Computed values

At the optB88-vdW//rev-vdW-DF2 level, Mo(111) with adsorbed N2 (remark: the same calculation in rev-vdW-DF2 missed its lab check on binding energies) shows a harmonic ΔG_ads at 200 °C, 10 Pa of -0.10 eV, a harmonic ΔG_ads at 300 °C, 10 Pa of 0.15 eV and a harmonic ΔG_ads at 400 °C, 10 Pa of 0.39 eV.
At the hybrid DFT (HSE06) level, fluorine incorporated in place of oxygen in a low-density amorphous InGaZnO4 network (mass density 5.53 g/cm³) (O site, d(O–Ga) = 1.81, 1.90 Å and d(O–In) = 2.14 Å in the pristine structure, EF = E_CBM, chemical potentials from ½F2 and ½O2) (remark: a learned potential made the glass; not checked against measurements; one site in one model; includes a lasting rearrangement of the glass) shows an E^f (q = -1) of 0.50 eV.
At the r2SCAN+rVV10 level, the (31-40) 180° domain wall in wurtzite BN (IDB*-type boundary kinked every 3½ cells, advancing by displacement of its kinks, biaxially strained by +4% in the plane normal to the polar axis) (remark: not checked against measurements; small changes of the gap are unreliable) shows a calculated bandgap (of a single domain, on the supercell's k-mesh) of 5.97 eV, a calculated bandgap (with the walls, on the supercell's k-mesh) of 5.89 eV, a valence band maximum relative to that of a single domain of 0.00 eV and a CBM relative to the single-domain CBM of -0.08 eV.
At the r2SCAN+rVV10 level, the non-polar Pbcn phase of HfO2 with 3.12% of the cations replaced by Lu and 3.12% by Nb (unstressed, disorder represented by a single Hf30LuNbO64 quasirandom cell) (remark: not checked against measurements) shows a relative energy with respect to the ferroelectric Pca2_1 phase of 64.1 meV per formula unit.
At the scalar-relativistic PBE0 level, a two-atom system of uncharged Cr and Ga in free space (lowest-energy electronic solution found, vs. two non-interacting atoms) (remark: not checked against measurements) shows an interaction energy ΔE_int at 1.2 Å of 39.81 eV, an interaction energy ΔE_int at 1.3 Å of 25.85 eV, an interaction energy ΔE_int at 1.4 Å of 16.89 eV, an interaction energy ΔE_int at 1.5 Å of 11.14 eV, an interaction energy ΔE_int at 1.6 Å of 7.308 eV and an interaction energy ΔE_int at 1.8 Å of 2.744 eV.
At the DFT (r2SCAN) level, an O atom (neighbours Ga at 1.82 Å (which has 4 O), Ga at 1.90 Å (5 O), Ga at 1.97 Å (5 O)) in amorphous Ga2O3 (a-Ga2O3) (defect-free quenched configuration #3) (remark: not checked against measurements; a learned potential made the glass) shows an O 1s binding energy shift without final-state effects, relative to the O average in the defect-free film of -0.26 eV.
According to HSE06 ΔSCF on r2SCAN+rVV10 geometries, an O atom (in C5H7O2; bonded to C, and to Al of the surface; O-C 1.37 Å, O-surface Al 1.75 Å) of reacted acetylacetone (enol) (split into C5H7O2 (on Al and N) and H (on N)) on bare AlN(10-10) (coverage 1.08 per nm²) (remark: its lab check passed, but had no case like this; other products may be lower) has a BE(O 1s) relative to E_vac of the surface prior to adsorption (single-line experimental calibration) of 535.83 eV.
At the harmonic transition-state theory on r2SCAN+rVV10//rev-vdW-DF2 level, the surface reaction Al(N(CH3)2)2Cl(ads) → Al(N(CH3)2)2(ads) + Cl(ads) on θ-CuAl2(001) with Al termination (remark: the same calculation in rev-vdW-DF2 missed its lab check on barriers) shows a lg(k_fwd/s⁻¹) at 200 °C of 2.6, a lg(k_fwd/s⁻¹) at 300 °C of 4.7, a lg(k_fwd/s⁻¹) at 400 °C of 6.1, a log10 of the backward rate constant in site⁻¹ s⁻¹ at 300 °C and unit coverages of 10.1 and a log10 of the probability of reaction per surface impingement from the gas at 300 °C of 0.0.
According to RPBE//r2SCAN+rVV10, the reaction Ge2H6(g) + H* → GeH3* + GeH4(g) (exchange with a surface group; the molecule's Ge atom gives one of its own H atoms to the leaving group, and takes the surface's) at a surface Ge atom on H-covered Ge(001)-2×1 (2.56 nm² cell) (remark: not checked against measurements) has a pre-reaction adsorption energy, negative when bound of 0.38 eV, a net reaction energy including product desorption, from separated reactants to separated products of -0.11 eV, a reaction energy excluding product desorption (separated reactants to adsorbed products) of 0.08 eV and a desorption energy E_des (gaseous product) of -0.19 eV.
At the HSE06-D3(BJ)//r2SCAN+rVV10 level, Mo(CO)6 adsorbed on a full inhibitor layer of pivalic acid (bound by tBuCOOH + NH2* → C5H9O2* + NH3; 3.4 per nm²), less one molecule per cell, on a-Si3N4 with an areal density of 4.3 per nm² for NH2 and 4.3 per nm² for NH (cell footprint 1.16 nm²) (remark: not checked against measurements; one patch of a glass that a learned potential made; the slab has a lower form) shows a molecular adsorption energy, E(surface + molecule) − E(surface) − E(molecule) of -0.66 eV.
At the r2SCAN on r2SCAN+rVV10 geometries level, a surface O atom (bonded to H and 2 Hf; 0.1 Å above the adsorbate-free surface's top heavy atom) beside reacted hexafluoroacetylacetone (enol) (split into C5HF6O2 (on Hf) and H (on O)) on clean monoclinic HfO2(-111) surface (θ = 0.76 nm⁻²) (remark: other products may be lower) shows an O Bader charge (ground state) of -1.30 e and a Bader charge of O with the core hole (hole charge included) of -0.82 e.
At the DFT (r2SCAN) level, an In atom (neighbours O at 2.11, 2.12, 2.15, 2.21, 2.25 and 2.39 Å; nearest metal Zn at 2.93 Å; 5.15 Å from the defect) at an O vacancy (charge +1; the missing O was bonded to 1 In, 1 Ga and 2 Zn; nearest metals Ga at 1.8 Å, Zn at 2.2 Å, Zn at 2.3 Å, In at 2.5 Å and Zn at 3.5 Å) in amorphous indium gallium zinc oxide with an atomic ratio of In:Ga:Zn = 2:1:3 (remark: not checked against measurements; a learned potential made the glass; this method's Ga and In couplings were 30 to 70% too small in two measured radicals; the isotropic part lacks core polarization; this form is never the stable one in HSE06) shows a Fermi contact term for ¹¹⁵In of 47.8 MHz, a principal ¹¹⁵In hyperfine coupling constant of least magnitude of 45.5 MHz, a middle eigenvalue of the In-115 hyperfine matrix (ordered by magnitude) of 46.1 MHz and a strongest principal hyperfine coupling to the indium-115 nucleus of 51.9 MHz.
At the DD-PBE0 on HSE06 geometries level, interstitial H (H(i)) in zinc-blende Si0.5Ge0.5 (chemically ordered alloy, defect charge 0, spin state S = 1/2, approximate point group C3v) (remark: this charge is never the stable one; probably depends on the cell's size; sensitive to the k-mesh) shows a total net spin on germanium atoms of 0.54 electrons, a total net spin on hydrogen atoms of 0.03 electrons and a total net spin on silicon atoms of 0.43 electrons.
According to r2SCAN + Landauer transport, the fcc Cu(111)/O (2.7 atoms/nm²)/hcp Ru(0001) stack (bottom-to-top order, 13:12 surface-cell match, maximum strain 1.4%, 16° twist between close-packed rows of successive crystals) (remark: this method missed its lab check on sharp joins of pure metals; an idealized interface; a lower structure may exist) has a resistance-area product of 0.961 fΩ m², a mean reflection coefficient for electrons arriving from the bottom Cu layer of 47.0 %, an average reflection probability R for electrons incident from the upper Ru side of 66.0 % and an area-normalized Landauer conductance of 0.5882 ×10¹⁵ S/m².
At the transition-state theory on rev-vdW-DF2//r2SCAN+rVV10 level, the reaction [CH3S]* + HfCl4 → Cl* + [CH3S]HfCl3 at a full inhibitor layer of methanethiol (bound by MeSH → CH3S* + ½ H2; 6.3 per nm²) on bare Ru(0001) surface (cell footprint 1.57 nm², gas pressure set to 10 Pa) (remark: not checked against measurements; a higher saddle may lie on the way; from a constrained structure, not a true saddle; with estimated vibrations) shows an Arrhenius activation energy at 250 °C, relative to the adsorbed state of 0.66 eV, a log10 of the first-order rate constant for reaction of the adsorbed species, in s⁻¹, at 250 °C of 6.8 and a log10 of the probability of reaction per gas-surface collision at 250 °C of -10.5.
According to r2SCAN-D4//ωB97X-D3(BJ), gaseous Al(OMe) (name: methoxoaluminium) (remark: not checked against measurements) has a vertical ionisation energy (VIE) of 8.61 eV and an AIE of 8.51 eV.
According to r2SCAN+rVV10, a Pca2_1 ZrO2 (111) slab in vacuum (5 cation layers) (Ps along c, 1 × (OH⁻ on the + face, H⁺ on the − face) adsorbed per cell of area 46 Å²) (remark: not checked against measurements) has a CN_eff (cation layer 1 from the polarization's positive face) of 6.0, a CN_eff (cation layer 2 from the polarization's positive face) of 6.7, a CN_eff (cation layer 3 from the polarization's positive face) of 6.8, a CN_eff (cation layer 4 from the polarization's positive face) of 6.7 and a CN_eff (cation layer 5 from the polarization's positive face) of 5.8.
At the ωB97M-V//ωB97X-D3(BJ) level, the formation of Co(NH2)2(CO)3 from Co(CO)3 and N2H4 by gas-phase oxidative addition (remark: this method missed its lab check on transition metals' reaction enthalpies) shows a ΔrH(298 K) of -65.1 kJ mol⁻¹, a Gibbs free energy change for the reaction at 100 °C and 1 bar of -10.7 kJ mol⁻¹, a Gibbs free energy change for the reaction at 200 °C and 1 bar of 3.6 kJ mol⁻¹, a Gibbs free energy change for the reaction at 300 °C and 1 bar of 17.6 kJ mol⁻¹ and a Gibbs free energy change for the reaction at 400 °C and 1 bar of 31.2 kJ mol⁻¹.
According to DFT-PBEsol, the Cl_O substitution in the Ru(0001)/amorphous SiO2/Ru(0001) sandwich containing 1.1 extra O per nm² (interface 1, 2.1 Å from the electrode's outermost plane, site bonded to 1 Ru and 1 Si, 10.5×10¹³ /cm²) (remark: one site in one model; the defect moves or rebonds away from this site) has a number of electrons transferred from the defect to the electrode (Bader) of 0.17 and a net Bader charge of the Cl atom of -0.41 e.
According to r2SCAN ΔSCF, a Zn atom (neighbours O at 2.04, 2.04, 2.07 and 2.08 Å; H at 1.68 Å; nearest metal Zn at 2.72 Å; 1.68 Å from the defect) at interstitial H (charge -1; as H on metal; nearest metals Zn at 1.7 Å, Zn at 1.7 Å, Zn at 2.6 Å, In at 3.0 Å and Zn at 3.1 Å) in amorphous indium-zinc oxide (1:3 In:Zn) (remark: not checked against measurements; a learned potential made the glass; usually not the lowest form at this charge; includes a lasting rearrangement of the glass; without the cell's charged background, about 0.2 eV higher per unit of positive charge) has an EB(Zn 2p) − ⟨EB(Zn 2p, defect-free film)⟩ of -0.25 eV.
At the scalar-relativistic r2SCAN level, a two-atom system of uncharged Ga and Y in free space (different orbitals for different spins, lowest state found) shows a net number of unpaired spins at a separation of 2.2 Å of 4.
According to scalar-relativistic PBE0, an isolated pair of neutral B and F atoms (lowest electronic state found, classical scattering by the repulsive part of the potential, by centre-of-mass energy) (remark: not checked against measurements) has a σMT(E = 100 eV) of 1.14 Å², a σMT(E = 300 eV) of 0.618 Å², a σMT(E = 1000 eV) of 0.218 Å² and a σMT(E = 3000 eV) of 0.0709 Å².
At the DFT-PBEsol level, wurtzite AlN containing 16.7 at.% lutetium relative to total cations ((0001)-oriented film at -1% biaxial strain, single Al40Lu8N48 special quasirandom structure, monodomain) (remark: not checked against measurements) shows a piezoelectric constant e33 of 1.66 C/m², a piezoelectric constant e31 of -0.74 C/m², a piezoelectric constant e15 of -0.41 C/m² and a piezoelectric stress constant e31,f of a clamped thin film of -1.45 C/m².
According to ωB97M-V/SMD//B3LYP-D4, the cleavage of the Si–Si bond in the Si cluster model Si(SiH3)F2-SiH3 by aqueous HF2⁻ (3 added explicit waters, c(etchant) = 1 mol/L, along the associative path) (remark: this method missed its lab check; the vibrations don't confirm a saddle) has an electronic energy change from the separated reactants to the first transition state (forming the Si-F bond) of -47.4 kJ mol⁻¹.
According to rev-vdW-DF2, the elementary step CH3N* → CH2N* + H* on the Si-terminated (011) surface of PtSi (axes b < a < c) has a r(C···H) of the scissile bond in the transition structure of 1.36 angstrom, a magnitude of the imaginary vibrational wavenumber at the saddle point, slab kept rigid of 694 cm^-1, a net Bader charge on the adsorbate in the activated complex of -1.13 e and a ΔE_ZPE‡ for the forward reaction of -0.18 eV.
At the PBE0-D3(BJ) level, gaseous AlMe2(nPr) shows a dipole moment of 0.19 D, an energy of the highest-lying occupied molecular orbital of -7.06 eV, a calculated HOMO-LUMO energy gap of 6.65 eV, a ZPE correction to the electronic energy of 429.1 kJ mol⁻¹, a standard entropy S° at 298 K of 424 J/(mol K) and a harmonic wavenumber of the strongest infrared band of 747 cm^-1.
According to rev-vdW-DF2, the reaction CH2CHCH* → CHCHCH* + H* on Si-terminated tetragonal MoSi2(112) (remark: not checked against measurements) has a ΔE of reaction with adsorbates at infinite separation of 0.35 eV.
At the transition-state theory on ωB97M(2)//PBE0-D3(BJ) level, the gas-phase reaction Si(NMe2)3(NiPr2) → Si(NHiPr)(NMe2)3 + propene (remark: not checked against measurements) shows a log10 k∞ (s⁻¹) at 200 °C of -19.5, a log10 k∞ (s⁻¹) at 300 °C of -13.8 and a log10 k∞ (s⁻¹) at 400 °C of -9.8.
According to PBEsol ΔSCF on HSE06 geometries, an N atom (bonded to 3 Si at 1.64 to 1.80 Å; 2.9 Å from the defect's centre; 4.3 Å into the amorphous Si3N4 from the interface at the Ga face (0001) of GaN) at an N vacancy (charge +1; 5.1 Å into the amorphous Si3N4 from the interface at the Ga face (0001) of GaN) in a stack of GaN with Si3N4 films on its polar faces (remark: atoms' shifts narrowly missed their lab check; one small model of the interface; includes a wider rearrangement of the stack; atoms move off their sites; not converged with the cell's size) has a ΔBE (N 1s, same atom, with defect minus without) of 0.65 eV and an initial-state N 1s binding energy shift relative to the same atom in the defect-free structure of 0.84 eV.
According to DFT (r2SCAN), polar orthorhombic (Pca21) Hf0.5Zr0.5O2 with Ti on 6.25% of the cation sites (unstressed, disorder represented by a single Hf15Zr15Ti2O64 quasirandom cell) has a mean strain-clamped static permittivity, electronic plus ionic of 26.3, a static dielectric constant for E ∥ a (long axis), clamped cell of 22.2, an εb at fixed strain (static) of 28.6 and a static dielectric tensor component ε33 at fixed strain, with 3 along the polar axis c of 28.1.
According to transition-state theory on HSE06-D3(BJ)//r2SCAN+rVV10, trimethoxy(propyl)silane adsorbed on amorphous WO3 with 4.1 OH/nm² (model of the native oxide on W) (cell footprint 1.46 nm², gas pressure set to 10 Pa) (remark: not checked against measurements; one patch of a glass that a learned potential made) has a log10 of the fractional coverage of physisorbed or chemisorbed intact molecules in equilibrium with the gas at 250 °C, not counting reactions of -4.9.
According to harmonic transition-state theory on RPBE//rev-vdW-DF2, the reaction SiH4* → SiH3* + H* on Rh(111) precovered with 4.0 Cl per nm² (1.01 nm² cell) (remark: any barrier to entering the layer is left out; no saddle was found on the path; further bonds break past the saddle) has a log10 of the probability of reaction per impinging gas molecule at 300 °C, provided the layer does not block it of -3.6.